Calculated properties

gaseous ZrH(iPr)3⁻, doublet, rearranged, anion of: hydridotriisopropylzirconium
functional: ωB97X-D3(BJ)
E_ZPE: 7.574 eV

gaseous MoF5(NiPr2), name: (diisopropylamido)pentafluoromolybdenum
functional: ωB97X-D3(BJ)
E_ZPE: 5.711 eV

gaseous Nb(iPr)F4⁻, doublet, anion of: tetrafluoro(isopropyl)niobium
functional: ωB97X-D3(BJ)
E_ZPE: 2.724 eV

gaseous Pd(OH)(hfac)⁺, doublet, cation of: (hexafluoroacetylacetonato)(hydroxo)palladium
functional: ωB97X-D3(BJ)
E_ZPE: 2.225 eV

gaseous PCl2(hmds)⁺, doublet, cation of: (bis(trimethylsilyl)amino)dichlorophosphine
functional: ωB97X-D3(BJ)
E_ZPE: 6.424 eV

gaseous NbCl5(NMe3)⁺, doublet, in loosely held pieces, cation of: pentachloro(trimethylamine)niobium
functional: ωB97X-D3(BJ)
E_ZPE: 3.464 eV

gaseous AsMe2(SiMe3)⁺, doublet, cation of: dimethyl(trimethylsilyl)arsine
functional: ωB97X-D3(BJ)
E_ZPE: 5.082 eV

gaseous TeH(hmds), name: (bis(trimethylsilyl)amido)hydridotellurium
functional: ωB97X-D3(BJ)
E_ZPE: 6.466 eV

gaseous V(NtBu)I3, name: (tert-butylimido)triiodovanadium
functional: ωB97X-D3(BJ)
E_ZPE: 3.551 eV

gaseous FeCpMe(CO)2⁺, doublet, cation of: dicarbonyl(cyclopentadienyl)(methyl)iron
functional: ωB97X-D3(BJ)
E_ZPE: 3.808 eV

gaseous VCl3(NHtBu)⁻, triplet, anion of: (tert-butylamido)trichlorovanadium
functional: ωB97X-D3(BJ)
E_ZPE: 3.856 eV

gaseous Sn(dmae)2⁻, doublet, rearranged, anion of: bis(2-dimethylaminoethoxo)tin
functional: ωB97X-D3(BJ)
remark: the ion is at best metastable
E_ZPE: 7.812 eV

gaseous SbH2(NHtBu)⁻, doublet, anion of: (tert-butylamido)dihydridoantimony
functional: ωB97X-D3(BJ)
remark: the ion is at best metastable
E_ZPE: 4.040 eV

gaseous Cu(Me-amd)2, name: bis(N,N'-dimethylacetamidinato)copper
functional: ωB97X-D3(BJ)
E_ZPE: 7.147 eV

gaseous AlMe2(hmds), name: (bis(trimethylsilyl)amido)dimethylaluminium
functional: ωB97X-D3(BJ)
E_ZPE: 8.210 eV

gaseous SbCl2(OSiMe3)⁻, doublet, anion of: dichloro(trimethylsiloxo)antimony
functional: ωB97X-D3(BJ)
E_ZPE: 3.190 eV

gaseous MoO2(NH2)(iPr-amd)⁺, doublet, cation of: amido(N,N'-diisopropylacetamidinato)dioxomolybdenum
functional: ωB97X-D3(BJ)
E_ZPE: 7.574 eV

gaseous Cr(CO)5(OH2)⁺, doublet, cation of: aquapentacarbonylchromium
functional: ωB97X-D3(BJ)
E_ZPE: 1.787 eV

gaseous Pd(NH2)(acac)⁻, doublet, anion of: (acetylacetonato)(amido)palladium
functional: ωB97X-D3(BJ)
E_ZPE: 3.691 eV

gaseous Zr(NHMe)(NMe2)3, name: tris(dimethylamido)(methylamido)zirconium
functional: ωB97X-D3(BJ)
E_ZPE: 8.128 eV

gaseous Mn(EtCp)(OH)⁺, quintet, cation of: (ethylcyclopentadienyl)(hydroxo)manganese
functional: ωB97X-D3(BJ)
E_ZPE: 4.157 eV

gaseous MnCp(CO)2(PF3)⁺, doublet, cation of: dicarbonyl(cyclopentadienyl)(trifluorophosphine)manganese
functional: ωB97X-D3(BJ)
E_ZPE: 3.124 eV

gaseous Hf(OMe)3(OSiMe3), name: trimethoxo(trimethylsiloxo)hafnium
functional: ωB97X-D3(BJ)
E_ZPE: 6.529 eV

gaseous YEt2(OH)⁻, doublet, rearranged, anion of: diethyl(hydroxo)yttrium
functional: ωB97X-D3(BJ)
E_ZPE: 3.712 eV

gaseous Ge(hmds)2, name: bis(bis(trimethylsilyl)amido)germanium
functional: ωB97X-D3(BJ)
E_ZPE: 12.596 eV

gaseous Hf(OMe)4(py)⁺, doublet, cation of: tetramethoxo(pyridine)hafnium
functional: ωB97X-D3(BJ)
E_ZPE: 6.976 eV

gaseous ScCl3(NCMe)⁻, doublet, rearranged, anion of: (acetonitrile)trichloroscandium
functional: ωB97X-D3(BJ)
E_ZPE: 1.349 eV

gaseous MgCp(SiH3), name: (cyclopentadienyl)(silyl)magnesium
functional: ωB97X-D3(BJ)
E_ZPE: 2.964 eV